r2SCAN + T-matrix and Boltzmann transport gives Cu replacing Zn (Cu(Zn)) in wurtzite ZnO (P6_3mc, hexagonal) (q = +1, S = 2/2, n_def = 1×10²⁰ cm⁻³, without phonon–carrier scattering, orientational average) (remark: this method missed its lab check on dopants that give free carriers; leaves out scattering by the defect's spin or reorientation; the change in the bonds probably reaches beyond the atoms calculated; sensitive to a small gap between the defect's levels) a lattice thermal conductivity at 300 K (with only the defect's mass change) of 48.1 W/(m K). PBEsol (partly with r2SCAN force constants) + T-matrix and Boltzmann transport gives Te on a lattice site (Te(Si)) in diamond cubic Si (Fd-3m, cubic) (defect conc. 1E20/cm³, charge 0) (remark: the same calculation in r2SCAN missed its lab check; rough, as its electronic state depends on the k-points; sensitive to a small gap between the defect's levels) a lattice thermal conductivity at 300 K (free paths limited by boundaries to 20 nm) of 11.2 W/(m K), a lattice thermal conductivity at 300 K (free paths limited by boundaries to 100 nm) of 18.8 W/(m K) and a lattice thermal conductivity at 300 K (free paths limited by boundaries to 1000 nm) of 26.0 W/(m K). PBEsol (partly with r2SCAN force constants) + T-matrix and Boltzmann transport gives Mo on Al's site in wurtzite AlN (P63mc) (charge -1, 4 unpaired electrons, no free-carrier scattering, 1e20 defects/cm³, averaged over directions) (remark: the same calculation in r2SCAN missed its lab check on dopants that give free carriers; leaves out scattering by the defect's spin or reorientation; rough, as an atom is too loosely held to be harmonic; rough, as its distortion may be an artifact of one k-point) a lattice thermal conductivity at 300 K (with only the defect's mass change) of 144 W/(m K). r2SCAN + T-matrix and Boltzmann transport gives Pb replacing Ga (Pb(Ga)) in monoclinic Ga2O3 (octahedral Ga site, +1 charge state, free-carrier scattering neglected, defect concentration 1×10²⁰ cm⁻³, directionally averaged) (remark: this method missed its lab check on dopants that give free carriers) a lattice thermal conductivity at 300 K (with only the defect's mass change) of 15.1 W/(m K). HSE06 (partly with r2SCAN force constants) + T-matrix and Boltzmann transport predicts that Sn replacing C (Sn(C)) in β-SiC (1 × 10^20 defects per cm^3, each with charge +3 and 3 unpaired electrons, no phonon scattering by free carriers) (remark: the same calculation in r2SCAN missed its lab check on dopants that give free carriers; leaves out scattering by the defect's spin or reorientation; may not be converged in the phonon mesh; from a small supercell, whose images affect the defect strongly) has a lattice thermal conductivity at 300 K (with only the defect's mass change) of 198 W/(m K). PBEsol (partly with r2SCAN force constants) + T-matrix and Boltzmann transport gives H replacing O (H(O)) in rhombohedral GaInZnO4 (R3m, rhombohedral) (ordered cell, site: O (nearest neighbors 1 Ga, 3 Zn), charge state: +1, defect conc.: 1e20 cm^-3, carrier scattering excluded) (remark: the same calculation in r2SCAN missed its lab check on dopants that give free carriers; the defect's scattering is probably a little low; the real, disordered material conducts heat much less well) a lattice thermal conductivity at 300 K (along c) of 14.9 W/(m K). HSE06 (partly with r2SCAN force constants) + T-matrix and Boltzmann transport predicts that Se replacing O (Se(O)) in bixbyite In2O3 (charge state +4, Se relaxed off-center, resembling an interstitial–vacancy pair, free-carrier scattering neglected) (remark: the same calculation in r2SCAN missed its lab check on dopants that give free carriers; the defect's scattering is probably a little low; rough, as it's largely extrapolated to long waves) has a lattice thermal conductivity at 300 K (1e21 defects/cm³) of 2.83 W/(m K). r2SCAN + T-matrix and Boltzmann transport predicts that B replacing Hf (B(Hf)) in baddeleyite-type HfO2 (+3 charge state, B relaxed away from the lattice site into an interstitial–vacancy pair-like configuration, without free-carrier scattering, 1e20 defects per cm³, axes with a < b < c) (remark: this method missed its lab check on dopants that give free carriers; the defect's scattering is probably a little low; the host's anharmonic force constants fit less well than usual) has a lattice thermal conductivity at 300 K (along a) of 9.31 W/(m K), a lattice thermal conductivity at 300 K (along b) of 9.80 W/(m K) and a lattice thermal conductivity at 300 K (perpendicular to a and b) of 8.04 W/(m K). r2SCAN + T-matrix and Boltzmann transport gives a Si interstitial (Si(i)) in cubic BN (charge state +2, free-carrier scattering neglected) (remark: this method missed its lab check on dopants that give free carriers; the defect's scattering is probably a little low; rough, as it's largely extrapolated to long waves) a lattice thermal conductivity at 300 K (1e21 defects/cm³) of 58.3 W/(m K). r2SCAN + T-matrix and Boltzmann transport predicts that Sn replacing Se (Sn(Se)) in zinc-blende ZnSe (F-43m, cubic) (charge state 0, 2 unpaired spins, defect concentration 1e20 cm⁻³) (remark: this method missed its lab check; leaves out scattering by the defect's spin or reorientation; rough, as its electronic state depends on the k-points; rough, as a distortion around the defect is nearly unstable) has a lattice thermal conductivity at 300 K (free paths limited by boundaries to 20 nm) of 3.13 W/(m K), a lattice thermal conductivity at 300 K (free paths limited by boundaries to 100 nm) of 5.07 W/(m K) and a lattice thermal conductivity at 300 K (free paths limited by boundaries to 1000 nm) of 6.60 W/(m K). PBEsol (partly with r2SCAN force constants) + T-matrix and Boltzmann transport gives a Pt interstitial (Pt(i)) in β-Si3N4 (P6_3/m, hexagonal) (isotropic average, with 1e20 neutral defects per cm³) (remark: the same calculation in r2SCAN missed its lab check; may not be converged in the phonon mesh; the change in the bonds probably reaches beyond the atoms calculated; this method makes the pure crystal's conductivity far too high) a lattice thermal conductivity at 300 K (with only the defect's force-constant change, as if it had no mass) of 103 W/(m K). PBEsol (partly with r2SCAN force constants) + T-matrix and Boltzmann transport predicts that a Fe interstitial (Fe(i)) in B1 MgO (1 × 10^20 defects per cm^3, each with charge +3 and 5 unpaired electrons, no phonon scattering by free carriers) (remark: the same calculation in r2SCAN missed its lab check on dopants that give free carriers; the defect's scattering is probably a little low; leaves out scattering by the defect's spin or reorientation) has a lattice thermal conductivity at 300 K (free paths limited by boundaries to 20 nm) of 13.2 W/(m K), a lattice thermal conductivity at 300 K (free paths limited by boundaries to 100 nm) of 18.3 W/(m K) and a lattice thermal conductivity at 300 K (free paths limited by boundaries to 1000 nm) of 22.7 W/(m K). HSE06 (partly with r2SCAN force constants) + T-matrix and Boltzmann transport gives a Cr interstitial (Cr(i)) in zinc-blende GeSi (ordered cell, 1 × 10²⁰ defects per cm³, each with charge +1 and 5 unpaired electrons, no phonon scattering by free carriers) (remark: the same calculation in r2SCAN missed its lab check on dopants that give free carriers; leaves out scattering by the defect's spin or reorientation; the real, disordered material conducts heat much less well) a lattice thermal conductivity at 300 K (free paths limited by boundaries to 20 nm) of 8.51 W/(m K), a lattice thermal conductivity at 300 K (free paths limited by boundaries to 100 nm) of 18.5 W/(m K) and a lattice thermal conductivity at 300 K (free paths limited by boundaries to 1000 nm) of 35.8 W/(m K). r2SCAN + T-matrix and Boltzmann transport predicts that interstitial Fe in α-Al2O3 (R-3c) (charge +1, 3 unpaired electrons, no free-carrier scattering, 1e20 defects/cm³) (remark: this method missed its lab check on dopants that give free carriers; the defect's scattering is probably a little low; leaves out scattering by the defect's spin or reorientation) has a lattice thermal conductivity at 300 K (perpendicular to c) of 27.6 W/(m K) and a lattice thermal conductivity at 300 K (along c) of 29.2 W/(m K). r2SCAN + T-matrix and Boltzmann transport predicts that N replacing Te (N(Te)) in cubic ZnTe (charge state -1, free-carrier scattering neglected, defect concentration 1 × 10²⁰ cm⁻³) (remark: this method missed its lab check on dopants that give free carriers) has a lattice thermal conductivity at 300 K (with only the defect's mass change) of 14.8 W/(m K). PBEsol (partly with r2SCAN force constants) + T-matrix and Boltzmann transport gives C replacing In (C(In)) in zinc-blende InP (1E20 defects/cm3 of charge -1, C relaxes away from the ideal site, phonon scattering by carriers not included) (remark: the same calculation in r2SCAN missed its lab check on dopants that give free carriers; rough, as its electronic state depends on the k-points; the force constants are rough) a lattice thermal conductivity at 300 K (with only the defect's mass change) of 28.8 W/(m K).